Calculated properties

PBEsol+D3 run on ZnSnBi2 intermetallic (space group Fm-3m) finished: near-Fermi-level density of states (DOS, window half-width ≈ 0.2 eV) = 0.618 states/eV per atom, Fermi-surface average of vF = 8.386 10⁵ m/s
MS2 run on Ag3In intermetallic (space group I4/mmm), uniaxial strain ε = -1.6% along [001] finished: near-Fermi-level density of states (DOS, window half-width ≈ 0.2 eV) = 0.278 states/eV per atom, Fermi-surface average of vF = 13.34 10⁵ m/s